Calculated properties

Na2Ga2GeO6 in C2/m, #12, Ga-on-Na antisite, in the growth environment that most promotes this defect
functional: r²SCAN with HSE06 band edges
remark: further charges may be stable
E_form at the VBM (q = +1): -0.27 eV

CrNiRhPt in Pmmm, #47
functional: DFT (r2SCAN)
(Vxx − Vyy)/Vzz at the Cr site: 0.46
(Vxx − Vyy)/Vzz at the Ni site: 0.10

KCaMnBr6 in P-31c
functional: hybrid DFT (HSE06)
largest absolute integrated magnetization in any Br atomic sphere: 0.13 Bohr magnetons

WSi2N4 on BiTeCl
functional: r²SCAN+rVV10 with HSE06 band edges
remark: unreliable, as it has next to no gap
conduction-band offset (WSi2N4 minus BiTeCl): 2.912 eV

BiGaV2S6 in P21/m, #11
functional: hybrid DFT (HSE06)
calculated energy gap: 1.67 eV

Ba2BiSbO6 in C2/m, Pb on Bi's site, in the growth that favours it most
functional: r²SCAN with HSE06 band edges
E_form at the VBM (q = +1): -0.96 eV
E_form at the VBM (q = 0): 0.13 eV
E_form at the VBM (q = -1): 0.98 eV

amorphous Sc0.9Hf0.1O1.55 on a Si substrate
functional: DFT (r2SCAN)
remark: a learned potential made the glass; this method failed its lab check
insulator density: 4.372 g cm⁻³
ε∞ of the gate dielectric: 4.214

Bi2GeS4 in R-3m, #166
functional: HSE06 + spin-orbit coupling
900 K thermoelectric power (TEP) without doping: -24 μV K⁻¹

Zn2NiIrO6 in P21/c, #14, 193Ir Mössbauer spectrum
functional: DFT (r2SCAN)
QS(Ir): 2.25 mm/s
electric field gradient Vzz at Ir: 14.3 ×10²¹ V/m²
(Vxx − Vyy)/Vzz at the Ir site: 0.35

orthorhombic barium metatitanate, Mn on the Ti site, in the growth environment that most promotes this defect
functional: r²SCAN with HSE06 band edges
remark: By its imaginary polar vibration the perfect crystal would distort at 0 K, and these numbers are for the undistorted form
formation energy (EF = Eg/2): 0.65 eV

amorphous Al0.8Ti0.2O1.6 on a GaN substrate
functional: DFT (r2SCAN)
remark: a learned potential made the glass
insulator density: 3.134 g cm⁻³
ε∞ of the gate dielectric: 3.111

Im-3m Mo(110)/Im-3 IrSb3(110)
functional: r²SCAN+rVV10
remark: this method failed a lab check: work of separation
W_sep: 2.94 J/m²

Nb4AuSnB2 in P-6m2
functional: DFT (r2SCAN)
electric field gradient Vzz at Au: -35.1 ×10²¹ V/m²
(Vxx − Vyy)/Vzz at the Au site: 0.00
magnitude of CQ(Au): 464 MHz
highest Au NQR frequency: 232 MHz

MnAsF2 in P21/m
functional: hybrid DFT (HSE06)
largest absolute integrated magnetization in any Mn atomic sphere: 4.27 Bohr magnetons
largest absolute integrated magnetization in any As atomic sphere: 0.16 Bohr magnetons

Mg2PtSi2 in P4/mbm
functional: DFT (r2SCAN)
electric field gradient Vzz at Mg: -0.65 ×10²¹ V/m²
electric field gradient Vzz at Pt: 21.7 ×10²¹ V/m²
(Vxx − Vyy)/Vzz at the Pt site: 0.00

Zn(0001)/C54-type TiSi2(010) interface
functional: r²SCAN+rVV10
adhesion energy Wad (capped at twice the metal's surface energy): 1.32 J/m²

Y10OsAl3 in P63/mmc, #194, 189Os Mössbauer spectrum
functional: DFT (r2SCAN)
Os quadrupole coupling constant: 21.99 mm/s
electric field gradient Vzz at Os: 30.9 ×10²¹ V/m²
(Vxx − Vyy)/Vzz at the Os site: 0.00

HfTaCr in Imma
functional: DFT (r2SCAN)
AFM–PM transition temperature TN: 419 K
lowest magnon propagation speed: 26 km/s

RbAuS in Cmcm, #63
functional: r²SCAN+rVV10
electric field gradient Vzz at Au: -55.0 ×10²¹ V/m²
(Vxx − Vyy)/Vzz at the Au site: 0.07

ScMgIrPt in P4mm, #99
functional: DFT (r2SCAN)
electric field gradient Vzz at Pt: -18.4 ×10²¹ V/m²
(Vxx − Vyy)/Vzz at the Pt site: 0.00

Li2ZnNpF8 in Cmmm, #65
functional: DFT (r2SCAN)
volume: 12.3 Å^3/atom

amorphous TiO2 on 4H-SiC
functional: r²SCAN with hybrid band edges
remark: a learned potential made the glass; this method failed a lab check: barrier for electrons
CBO (barrier for electrons): -0.215 eV

Ag6RuCl12 in R-3
functional: DFT (r2SCAN)
TCW: -13 K

V3Au2 in I4/mmm, #139
functional: r²SCAN + spin-orbit coupling
orbital magnetic moment of gold with spins along [1 −1 0]: 0.001 Bohr magnetons
orbital magnetic moment of gold with spins along [110]: 0.006 Bohr magnetons